DFT results

Q: What does r²SCAN+rVV10 with HSE06 band edges give for a Mn interstitial in zinc-blende InSb (dopant-favourable growth limit, μ_Mn − μ_Mn(elemental) = -0.21 eV) (remark: an unsure finite-size correction; a lower state may be missing; not checked against measurements)?
A: The defect formation energy at the valence band maximum (q = +2) is 0.41 eV and the ΔH_f (E_F = E_VBM + E_g/2) is 0.77 eV.